Simulation summary

According to transition-state theory on RPBE//r2SCAN+rVV10, the etch step *Ga + *OH + HF(g) + HF(g) → *Ga-F + HF(g) + H2O(g) (HF turning OH into H2O, with a second HF as the proton's relay) on GaAs(110), with one OH on each top Ga and one H on each top As (1.35 nm² surface cell) (remark: not checked against measurements; the products lie above the transition state; the surface is metastable, as it has a lower form) has a log10(k/s⁻¹) from the adsorbed state at 25 °C of 5.3, a log10(k/s⁻¹) from the adsorbed state at 250 °C of 8.0 and a log10(k/s⁻¹) from the adsorbed state at 600 °C of 9.4.
According to transition-state theory on HSE06-D3(BJ)//r2SCAN+rVV10, the reaction O-GaMe2* + NH2 → O-GaMe(CH2)* + NH3 (hydrogen abstraction by a radical; following O-H* + GaMe3 → O-GaMe2* + CH4; the grafted Ga is bonded to one O and one OH of the surface) on α-cristobalite SiO$_{2}$(101) surface with 4.9 single silanol groups/nm² (1.63 nm² supercell) (remark: not checked against measurements; a lower path may exist; depends by tenths of an eV on whether the radical is hydrogen-bonded; depends on whether the radical takes a hydrogen bond) has a log10(k/s⁻¹) from the adsorbed state at 300 °C of 7.1 and a log10(k/s⁻¹) from the adsorbed state at 400 °C of 7.9.
According to transition-state theory on RPBE//r2SCAN+rVV10, the reaction H* + H* → H2(g) (recombinative desorption) at the two atoms of the upper terrace's last dimer (Ge-H and Ge-H) on stepped Si(001)-(2×1) (rebonded SB steps, otherwise clean) (4.73 nm² surface cell) (remark: r2SCAN+rVV10 missed its lab check on barriers; the steps were kept buckled, though a level form with spins is lower in some methods) has a log10 of k in 1/s for the activated step at a temperature of 400 °C of 2.1, a log10 of k in 1/s for the activated step at a temperature of 600 °C of 4.9, a log10 of k in 1/s for the activated step at a temperature of 800 °C of 6.6 and a log10 of k in 1/s for the activated step at a temperature of 1000 °C of 7.8.
At the transition-state theory on HSE06-D3(BJ)//r2SCAN+rVV10 with a ωB97M-V cluster correction level, the etch step (*Ge)2(*GeH)GeH + H2O(g) + H2O(g) → (*Ge)2(*GeH)Ge(OH) + H2(g) + H2O(g) (H2O replacing H, with a second H2O as the proton's relay) on Ge(100)-(2×1), with one H on each dimer atom (1.28 nm² cell) (remark: r2SCAN+rVV10 missed its lab check on barriers) shows a log10(k/s⁻¹) for barrier crossing from the adsorbed state at 25 °C of -21.8, a log10(k/s⁻¹) for barrier crossing from the adsorbed state at 250 °C of -8.2 and a log10(k/s⁻¹) for barrier crossing from the adsorbed state at 600 °C of -1.1.
According to transition-state theory on ωB97M-V//r2SCAN+rVV10, the reaction O-H* + Ti(NMe2)4 → O-Ti(NMe2)3* + HNMe2 (first ligand exchange) on hydroxylated monoclinic ZrO2(-111), with 4.5 bridging OH per nm² (1.33 nm² cell) (remark: r2SCAN+rVV10 missed its lab check on barriers) has a log10(k/s⁻¹) from the adsorbed state at 100 °C of 9.7, a log10(k/s⁻¹) from the adsorbed state at 200 °C of 10.3, a log10(k/s⁻¹) from the adsorbed state at 300 °C of 10.8 and a log10(k/s⁻¹) from the adsorbed state at 400 °C of 11.1.
At the transition-state theory on HSE06-D3(BJ)//r2SCAN+rVV10 level, the reaction SiH2Cl2(g) → SiHCl2* + H* (dissociative adsorption; SiHCl2 goes to the P atom and H to the Si atom) at the two atoms of one dimer (bare Si and bare P) on clean Si(001)-(2×1) (2.36 nm² surface cell) (remark: r2SCAN+rVV10 missed its lab check on barriers; a lower path may exist; its electronic state is in doubt) shows a log10(k/s⁻¹) from the adsorbed state at 800 °C of 8.6 and a log10(k/s⁻¹) from the adsorbed state at 1000 °C of 9.1.
At the transition-state theory on rev-vdW-DF2//r2SCAN+rVV10 level, the reaction SiMe3* → SiMe2* + Me* (further dissociation; following SiMe3(NMe2) → SiMe3* + NMe2*; the grafted Si is bonded to three Co of the surface) on clean Co(0001) (0.84 nm² surface cell) (remark: not checked against measurements) shows a log10 of k in 1/s for the activated step at a temperature of 100 °C of 7.0, a log10 of k in 1/s for the activated step at a temperature of 200 °C of 8.1, a log10 of k in 1/s for the activated step at a temperature of 300 °C of 8.8 and a log10 of k in 1/s for the activated step at a temperature of 400 °C of 9.3.
At the transition-state theory on HSE06-D3(BJ)//r2SCAN+rVV10 level, the reaction H* + H* → H2(g) (recombinative desorption) at the two atoms of one dimer (Si-H and Si-H) on H-terminated Si(001)-(2×1) under +3.0% biaxial strain (2.51 nm² surface cell) (remark: r2SCAN+rVV10 missed its lab check on barriers) shows a log10 of k in 1/s for the activated step at a temperature of 400 °C of -5.8, a log10 of k in 1/s for the activated step at a temperature of 600 °C of -1.4, a log10 of k in 1/s for the activated step at a temperature of 800 °C of 1.4 and a log10 of k in 1/s for the activated step at a temperature of 1000 °C of 3.3.